We ran MACE-MPA-0 (machine-learned potential) on Ag8SbAs3 (Amm2) and found that its polycrystalline shear modulus in the Voigt-Reuss-Hill approximation is 11.58 GPa, its modulus of elasticity (Hill average) is 33.01 GPa, its Hill-averaged Poisson ratio is 0.425, its polycrystalline P-wave velocity is 3.252 km/s, its speed of sound (shear waves, polycrystal) is 1.174 km/s and its Debye characteristic temperature from elastic data is 146.5 K.